{"compound": "Pb3SiO8", "space_group": "Cmmm", "method": "GGA-PBE", "energy of formation [eV per atom]": -1.17}
{"compound": "NbZrPb2O6", "space_group": "Fm-3m", "method": "TPSS", "calculated band gap [eV]": 0.00}
{"compound": "Ni2SiO4 spinel", "system": "non-spin-polarized", "method": "r²SCAN", "remark": "doubtful: it includes the strain energy of another functional's geometry", "energy relative to the ferromagnetic start [meV per Ni atom]": 1620}
{"compound": "VH2", "space_group": "I4/mmm", "system": "using the CrH2 cell parameters", "method": "r²SCAN", "remark": "doubtful: it relaxed to a cell whose proportions differ from the given one's by over 8%", "calculated band gap [eV]": 0.00}